{"formula": "amorphous phase of In-Ga-Zn-O with 2:3:1 cation stoichiometry", "case": "O atom (bonded to 2 In and 2 Ga at 1.84 to 2.30 Å), defect-free, quenched sample 8", "xc": "r2SCAN with semicore states", "remark": "such values missed their lab check; a learned potential made the glass; the sign means little, as η is near 1", "quadrupole coupling C_Q of ¹⁷O [MHz]": 3.36}
{"formula": "a-In-Zn-O (cation ratio In:Zn = 1:3)", "case": "O atom (bonded to 2 In and 2 Zn; 3.69 Å from the defect) at interstitial H (charge +1; as a hydroxyl; nearest metals Zn at 2.4 Å, Zn at 2.5 Å, In at 2.6 Å, In at 2.7 Å and In at 2.7 Å)", "xc": "LAK on r2SCAN geometries", "remark": "such values missed their lab check; a learned potential made the glass", "quadrupole coupling C_Q of ¹⁷O [MHz]": 2.79}
{"formula": "amorphous phase of In-Ga-Zn-O with 1:2:1 cation stoichiometry", "case": "O atom (bonded to 3 Ga; 2.94 Å from the defect) at an O vacancy with one H 2.4 Å away (charge -1; as H on metal; the missing O was bonded to 3 Ga; the metals nearest to the vacant site are Ga at 1.4 Å, Zn at 2.0 Å, Ga at 2.3 Å, Zn at 3.0 Å and Ga at 3.2 Å)", "xc": "LAK on r2SCAN geometries", "remark": "such values missed their lab check; a learned potential made the glass; metals trap two of the electrons, and in HSE06 such forms are almost never as stable as charge +1", "quadrupole coupling C_Q of ¹⁷O [MHz]": 5.12}
{"formula": "a-In-Ga-O (cation ratio In:Ga = 1:2)", "case": "O atom (bonded to 1 In and 2 Ga; 2.32 Å from the defect) at an O vacancy with one H 3.6 Å away (charge -1; as H on metal; the missing O was bonded to 1 In and 2 Ga; the metals nearest to the vacant site are In at 1.5 Å, Ga at 1.7 Å, In at 2.5 Å, Ga at 3.0 Å and Ga at 3.3 Å)", "xc": "r²SCAN", "remark": "such values missed their lab check; a learned potential made the glass; metals trap two of the electrons, and in HSE06 such forms are almost never as stable as charge +1", "quadrupole coupling C_Q of ¹⁷O [MHz]": 3.77, "field-gradient asymmetry η": 0.55}